First-principles data

Hf2BC3 (space group Imm2) was studied in mBEEF (remark: doubtful: it includes the strain energy of another functional's geometry), where its excess enthalpy over a mechanical mixture of P6/mmm HfB2 and P6/mmm HfC2 equals 41.46 meV/atom.